Calculated properties

LaF3 (Pnma), -0.5% axial strain in the [100] direction by PET-OMat-S (machine-learned potential) -> softest optical mode frequency at q = 0 (negative if unstable) 76.86 1/cm